compound	symmetry	case	functional	remark	result
TmPtSb	F-43m	(110) surface, 4.6 Å film	r2SCAN meta-GGA	-	vacuum work function 3.54 eV
Zr2Sn3S5Se5	P3m1	neutral V_Zr center (next to 6 S), 45-atom cell, from the pure elements	PET-MAD-S 1.6+D3(BJ) (machine-learned potential)	-	defect formation energy 9.36 eV
Sb6SSe3Te5	P1	neutral V_Se center (site 2 of 3), 30-atom cell, from the pure elements	HSE06+D3(BJ)	doubtful: it includes the strain energy of another functional's geometry	defect formation energy 1.61 eV
MoRh4	I4/m	-	HSE12	-	calculated E_gap 0.00 eV
Ta4Rh5	I4/mmm	(100) face, 16.8 Å film	r2SCAN meta-GGA	-	specific surface energy 2.77 J/m^2
Ti3Pd2	P4/mmm	(110) surface, 8.0 Å film	r²SCAN+rVV10	-	DOS near E_F (about ±0.2 eV) 0.956 states/eV per atom; spin polarization near the Fermi level 16.81 %; maximum local spin moment 1.364 Bohr magnetons
In2Ga2PAs3	Fmm2	-	HSE06 hybrid DFT	-	calculated widest DOS gap near the Fermi level E_F 0.878 eV; calculated HOMO-LUMO gap 0.878 eV
Sr5Ga5Bi	P-6m2	neutral V_Sr center (5-fold site), 33-atom cell	r²SCAN+SOC	-	DOS near E_F (about ±0.4 eV) 0.318 states/eV per atom
V4Fe4Ir5	I4/m	-	DFT (PBEsol)	without LO-TO splitting	highest phonon wavenumber at q = 0 (without LO–TO splitting) 320 1/cm
In2AsBi	I-42d	(110) face, 6.9 Å film	r2SCAN meta-GGA	-	E_vac − E_CBM 4.26 eV
Y2Ga3Al3	R-3m	-	DFT (PBEsol)	-	lowest zone-center optical phonon frequency (negative if imaginary) 60.82 1/cm
Cd4ZnSSe4	R3m	neutral Cd vacancy (site 4 of 4), 30-atom cell	LC-ωPBE	doubtful: the moment doesn't fit the electron count, so bands are partly filled on this k-mesh	calculated widest DOS gap near the Fermi level E_F 2.084 eV; calculated HOMO-LUMO gap 0.000 eV; net μ_spin per cell 1 Bohr magnetons; maximum local spin moment 0.546 Bohr magnetons
hafnium germanate	C2/c	-	M11	-	calculated widest DOS gap near the Fermi level E_F 11.99 eV; calculated HOMO-LUMO gap 11.99 eV
Au3Ag3Al2	P-62m	Hg_Au center, 1 in 9	DFT (PBEsol)	-	DOS near E_F (about ±0.4 eV) 0.225 states/eV per atom
Mn2Rh6B	Fm-3m	(111) face, 4.5 Å film	DFT (PBEsol)	-	specific surface energy 2.38 J/m^2
AgCuFe2O4	P-6m2	Mn_Ag center, 1 in 4	HSE06 hybrid DFT	doubtful: it includes the strain energy of another functional's geometry	ΔE_sub -1.06 eV
Ni6InSn	P-6m2	-	vdW-DF2	-	DOS near E_F (about ±0.4 eV) 1.068 states/eV per atom
HfNbWC3	P3m1	(11-20) face, 4.7 Å film	vdW-DF2	doubtful: it includes the strain energy of another functional's geometry	specific surface energy 2.66 J/m^2
KInS	Cmcm	-	DFT (PBEsol)	-	Voigt–Reuss–Hill shear modulus 12.49 GPa; VRH-averaged elastic modulus E 31.98 GPa; polycrystalline Poisson's ratio ν (Hill average) 0.280; polycrystalline P-wave velocity 3.387 km s⁻¹; speed of sound (shear waves, polycrystal) 1.872 km s⁻¹; Debye temperature (elastic) 202.4 K
Pt2NiCu3	I4_1/amd	(001) face, 5.5 Å film	optPBE-vdW	doubtful	net magnetic moment μ 0.16 μB per atom
Sc2Zn2Sn	P4/mbm	-	r2SCAN meta-GGA	-	unit cell dimension a 6.802 Å; unit-cell parameter c 4.212 Å; density 5.784 g/cc; average nearest-neighbor distance 2.659 Å; min. internuclear distance 2.403 Å
YAgHfS4	Imma	neutral V_Y center, 28-atom cell	TASK	doubtful: the moment doesn't fit the electron count, so bands are partly filled on this k-mesh	net μ_spin per cell 1.993 Bohr magnetons; maximum local spin moment 0.185 Bohr magnetons
Ba2Pt4InSn	P-3m1	(10-10) face, 12.0 Å film	r²SCAN+SOC	-	DOS near E_F (about ±0.2 eV) 0.548 states/eV per atom
HfZrS2Te2	P2/m	2D slab, 1 layer	HISS+SOC	-	ionization energy 5.14 eV